| Crystal | Symmetry | Method | Result | lab value |
|---|---|---|---|---|
| Ni5SnSiP3 | No. 36 | r2SCAN meta-GGA | ρ 6.77 g/cc; decomposition energy ΔEd (compound minus competing phases) 42 meV per atom; crystal binding energy relative to isolated atoms 4.54 eV/atom; density of states at the Fermi level 0.33 per eV per atom | - |
| manganese(I) chloride (MnCl) | No. 166 | PBE0 | formation energy per atom -1.08 eV/atom | - |
| NpRh2Al2 | No. 139 | GGA-PBE | max. atomic moment 3.67 μB; Js 0.00 T; Fermi-level spin polarization magnitude 0.0 %; min(E_non-FM) − EFM -36.3 meV per magnetic atom | - |
| vacancy-ordered double perovskite rubidium hexabromopalladate(IV) | - | r²SCAN+rVV10 | net magnetic moment μ 0.00 μB/atom | - |
| Sc3Ir3Si4 | Im-3m | GGA-PBE | formation energy per atom -0.60 eV/atom | - |
| Ba2Ca2Mn3O9 | Imm2 | r2SCAN meta-GGA | ρ 5.26 g/cc; decomposition energy ΔEd (compound minus competing phases) 58 meV per atom; crystal binding energy relative to isolated atoms 5.35 eV/atom | - |
| BaHgCrF4 | No. 129 | r²SCAN+U | ρ 4.68 g/cc | - |
| ytterbium oxysulfide (Yb2O2S) | No. 164 | r2SCAN meta-GGA | theoretical energy gap 0.07 eV | - |
| NpSe3 | No. 11 | r²SCAN+rVV10 | ρ 7.26 g/cc; decomposition energy ΔEd (compound minus competing phases) -9 meV per atom; crystal binding energy relative to isolated atoms 4.49 eV/atom; density of states at the Fermi level 0.10 per eV per atom | - |
| chalcopyrite copper indium selenide | - | GGA-PBE | ρ 5.49 g/cc; decomposition energy ΔEd (compound minus competing phases) -43 meV per atom; crystal binding energy relative to isolated atoms 3.21 eV/atom; density of states at the Fermi level 0.01 per eV per atom | density 5.65 g/cm³ (chalcopyrite), cohesive energy 3.239 eV per atom (heat of atomization) |
| potassium fluoride (KF) | No. 216 | r2SCAN meta-GGA | net magnetic moment μ 0.00 μB/atom | - |
| RbAuTe | No. 63 | r²SCAN+rVV10 | ρ 6.17 g/cc; decomposition energy ΔEd (compound minus competing phases) 34 meV per atom; crystal binding energy relative to isolated atoms 3.09 eV/atom | - |
| PbAl2Sb2O7 | R32 | r2SCAN meta-GGA | formation energy per atom -2.14 eV/atom | - |
| CuZnGa4S8 | No. 1 | GGA-PBEsol | ρ 3.93 g/cc; density of states at the Fermi level 0.54 per eV per atom | - |
| Tl2PdF4 | No. 12 | r2SCAN meta-GGA | net magnetic moment μ 0.00 μB/atom | - |
| MgRu2Sb | I4/mmm | r2SCAN meta-GGA | atomic volume 15.3 A^3/atom | - |
| carborundum (SiC) | No. 55 | r2SCAN meta-GGA | formation energy per atom -0.24 eV/atom | SiC (cubic, beta, F-43m): formation enthalpy -65.3 kJ/mol (298.15 K) |
| UNb4N5 | P63/mmc | r2SCAN meta-GGA | formation energy per atom -1.34 eV/atom | - |
| MgZr(BO3)2 | No. 148 | GGA-PBE | net magnetic moment μ 0.00 μB/atom | - |
| Fe2CrBr6 | No. 58 | r²SCAN+U+rVV10 | max. atomic moment 3.60 μB; Js 0.00 T; min(E_non-FM) − EFM -30 meV per magnetic atom | - |
| CsNiVF6 | Imma | r²SCAN+U | formation energy per atom -2.94 eV/atom | - |
| TiPdAs | No. 62 | GGA-PBE | ρ 8.01 g/cc; decomposition energy ΔEd (compound minus competing phases) 20 meV per atom; crystal binding energy relative to isolated atoms 4.71 eV/atom; density of states at the Fermi level 0.91 per eV per atom | - |
| FeAl3O6 | No. 146 | r²SCAN+U | modulus of rigidity 139 GPa; E 350 GPa | - |
| Th3Ir2AgGa3 | No. 189 | r2SCAN meta-GGA | modulus of rigidity 49 GPa; E 129 GPa | - |